Computed values

Within EAM (force field), L12 titanium trialuminide (+1% biaxial strain in the (001) plane) is found to have a volume per atom of 16.8 Å3/atom.

BeHg3S4 (P-43m) was studied in PBEsol (remark: without LO-TO splitting), where its maximum zone-center phonon frequency (no LO-TO splitting) equals 481 cm⁻¹.

Cd5Cu (P4/mmm) (on the lattice of Au5Cu) was studied in r²SCAN, where its D(E) averaged from about 0.2 eV below to about 0.2 eV above E_F equals 0.291 states/eV per atom.

Ti2VB2 (P4/mbm) was studied in PET-MAD-S 1.6 (machine-learned potential), where its elastic stiffness coefficient c44 equals 134.1 GPa, its isotropic Poisson ratio (VRH) equals 0.233, its isotropic aggregate V_P equals 8.064 km s⁻¹, its S-wave velocity of the polycrystalline material equals 4.756 km s⁻¹ and its Debye characteristic temperature from elastic data equals 701.1 K.

Within PET-OMat-S (machine-learned potential), ZrVGa (I4/mmm) (on the lattice of ZrVSn) is found to have a minimum optical phonon frequency ω_min at the Γ point (imaginary modes negative) of 87.27 cm⁻¹.

Ti4C2AsP (P-6m2) was studied in r²SCAN, where its D(E) averaged from about 0.2 eV below to about 0.2 eV above E_F equals 0.615 states/eV per atom.

Ni3Sn2Pb (R32) was studied in LDA, where its volume per atom equals 16.9 Å3/atom.

Cs4Cd2SnSi (Amm2) was studied in r²SCAN, where its volume per atom equals 44.0 Å3/atom.

Within SevenNet-0 (machine-learned potential), TaPtAl (F-43m) (-3.6% uniaxial strain along [110]) is found to have a volume per atom of 18.5 Å3/atom.

Within HSE06, BaIn2 (Imma) is found to have a D(E) averaged from about 0.2 eV below to about 0.2 eV above E_F of 0.154 states/eV per atom.

Within r²SCAN+rVV10, MgBeZnSe3 (P3m1) is found to have a volume per atom of 21.8 Å3/atom.

K3ClBr2 (P-3m1) (at 1.5 GPa) was studied in TASK, where its calculated electronic band gap equals 8.10 eV.